First-principles data

Crystal & Symmetry & Case & Method & Result & experiment \\
\hline
Sc2HfCO2 & P63/mmc & (10-11) surface & DFT (LDA) & E_surf 1.96 J/m^2 & - \\
orthorhombic La4 Mg3 O9 & No. 36 & point defect Sr_La & the study of a defect (r2SCAN, against HSE06's band edges, with one trapped carrier's self-interaction removed) & ΔE_f of the defect at midgap under optimal growth conditions for its formation -0.74 eV & - \\
monoclinic ZrO2 (zirconia) & No. 11 & - & r2SCAN, from the elastic constants & v_L (polycrystal) 5.64 km s⁻¹; polycrystalline transverse sound velocity 3.23 km s⁻¹; elastic Debye temperature 446 K & ZrO2 (phase not stated): longitudinal speed of sound 7020 m/s (ceramic, sample density 5.70 g/cm3), transverse speed of sound 3660 m/s (ceramic, sample density 5.70 g/cm3) \\
tetragonal InSbO4 (indium antimonate) & No. 109 & - & DFT-r2SCAN & formation energy per atom -1.68 eV atom⁻¹ & - \\